DFT results

Q: What does r2SCAN give for a neutral Li-on-V antisite in LiVO2 (I41/amd) (32-atom cell, from the pure elements) (remark: doubtful: the run may have ended in a false, metastable or unconverged electronic or spin state)?
A: The formation energy is 0.45 eV.